Crystal  Case  Method  Remark  log10 k_fwd (s⁻¹) at 200 °C  log10 k_fwd (s⁻¹) at 300 °C  log10 k_fwd (s⁻¹) at 400 °C
the reaction Ru(CH3)Cp(CO)2* → Ru(CH3)(CO)2* + (Cp)* on Ru(0001) precovered with 10.1 O per nm²  1.59 nm² cell  harmonic transition-state theory on RPBE//rev-vdW-DF2  DFT didn't follow the whole path; may be too fast, as any rise to the separated fragments isn't counted; the reactant is unbound in this method, so this means little  -0.1  2.5  4.3